Simulation summary

When YZrIn (P63/mmc) is calculated with r2SCAN, the volumetric mass density is 6.43 g/cm3, the ΔE vs. competing phases is 128 meV/atom, the cohesive energy (E_coh) is 4.40 eV per atom and the D(E_F) is 0.38 per eV per atom.

When Sr2(O2)F2 (C2/m) is calculated with r2SCAN, the volumetric mass density is 4.38 g/cm3, the ΔE vs. competing phases is 17 meV/atom and the cohesive energy (E_coh) is 4.97 eV per atom.